DFT results

r2SCAN meta-GGA gives the C_i–S_Ru defect pair in Ru (space group P6₃/mmc) (supercell, N_sites = 96) a C-S distance (in the most stable configuration found) of 1.77 Å.